{"compound": "monoclinic Sc2GaAl3N6", "space_group": "C2/m", "system": "(100) slab, slab thickness = 13.6 Å", "method": "PBE", "electron affinity [eV]": 2.92}
{"compound": "trigonal Cd2HgS2Se", "space_group": "P3m1", "system": "(11-20) slab, slab thickness = 4.3 Å", "method": "HSE06@PBE", "electron affinity [eV]": 3.88}
{"compound": "trigonal Cd3SSeTe", "space_group": "P3m1", "system": "(11-20) slab, slab thickness = 4.4 Å", "method": "HSE06", "electron affinity [eV]": 3.44}
{"compound": "rhombohedral SnSb2Te4", "space_group": "R-3m", "system": "2D sheet, thickness of 2 layers", "method": "LDA", "electron affinity [eV]": 4.52}
{"compound": "wurtzite MgTe", "space_group": "P63mc", "system": "(10-10) surface, 15.8 Å film", "method": "r2SCAN+D4", "electron affinity [eV]": 2.98}
{"compound": "greenockite (CdS)", "system": "(11-20) slab, slab thickness = 8.3 Å", "method": "PBEsol", "electron affinity [eV]": 4.26, "expt.": "CdS (wurtzite, P63mc): electron affinity = 4.73 eV"}
{"compound": "BSb", "system": "2D sheet", "method": "PBE", "electron affinity [eV]": 4.17}
{"compound": "BaCl2", "system": "(10-10) surface slab, thickness ≈ 14 Å, I substituted for the outermost Cl", "method": "PBEsol", "electron affinity [eV]": 2.91}
{"compound": "trigonal Ga2AlAs2Sb", "space_group": "P3m1", "system": "(11-20) slab, slab thickness = 10.3 Å", "method": "HSE06", "electron affinity [eV]": 4.04}
{"compound": "monoclinic CsInTe3", "space_group": "P21/c", "system": "(010) slab, slab thickness = 19.9 Å", "method": "rSCAN", "electron affinity [eV]": 3.11}
{"compound": "β-GaAlO3", "system": "(100) slab, slab thickness = 6.0 Å", "method": "HSE06@PBE", "electron affinity [eV]": 3.76}
{"compound": "orthorhombic Zn2SeS", "space_group": "Pmn21", "system": "(100) slab, slab thickness = 7.8 Å", "method": "PBE+U", "electron affinity [eV]": 3.45}
{"compound": "zinc-blende InAs", "space_group": "F-43m", "system": "(110) surface, 8.6 Å film", "method": "HSE06", "electron affinity [eV]": 3.76, "expt.": "electron affinity = 4.9 eV (single crystal, (110) face, photoelectric threshold minus gap)"}
{"compound": "SrTe", "system": "(001) film, about 13 Å thick", "method": "r²SCAN", "electron affinity [eV]": 2.46}
{"compound": "monoclinic InScN2", "space_group": "Cm", "system": "(010) slab, slab thickness = 7.1 Å", "method": "r2SCAN+D3(BJ)-ATM", "electron affinity [eV]": 2.98}
{"compound": "Hg4ZnSeTe4", "space_group": "R3m", "system": "(11-20) surface, 4.5 Å film", "method": "r²SCAN", "electron affinity [eV]": 3.62}
{"compound": "hexagonal MgZnO2", "space_group": "P-6m2", "system": "(11-20) slab, slab thickness = 3.5 Å", "method": "HSE06@PBE", "electron affinity [eV]": 3.03}
{"compound": "rhombohedral Li2TaNbO6", "space_group": "R-3", "system": "(11-20) slab, slab thickness = 7.7 Å", "method": "PBE", "electron affinity [eV]": 4.21}
{"compound": "rhombohedral MoAsBr", "space_group": "R3m", "system": "2D sheet, 1L", "method": "rev-vdW-DF2", "remark": "doubtful", "electron affinity [eV]": 5.41}
{"compound": "monoclinic Hf2TiS6", "space_group": "C2/m", "system": "2D sheet, 1L", "method": "LDA", "electron affinity [eV]": 5.85}
{"compound": "WTe2", "system": "neutral tellurium antisite on the tungsten site in a sheet, 36 atoms per supercell", "method": "PBEsol", "electron affinity [eV]": 4.43}
{"compound": "orthorhombic SnGePCl", "space_group": "Pmn21", "system": "2D sheet, 1L", "method": "HSE06@PBE", "electron affinity [eV]": 4.26}
{"compound": "GaSe", "system": "neutral missing selenium atom in a sheet, 36 atoms per supercell", "method": "HSE06@PBE", "remark": "doubtful", "electron affinity [eV]": 4.50}
{"compound": "chalcopyrite MgSnAs2", "system": "(110) slab, slab thickness = 10.8 Å", "method": "LDA", "electron affinity [eV]": 4.46}